DFT results

| formula | case | method | min. nonbonded d(C···B), C in adsorbate, B in surface [Å] | maximum change in C–H bond length upon adsorption [Å] | maximum adsorption-induced C–C bond length change [Å] |
|---|---|---|---|---|---|
| C2H4 adsorbed on a free monolayer of h-BN | coverage 0.74 per nm², intact | r2SCAN+rVV10 | 3.36 | 0.001 | 0.000 |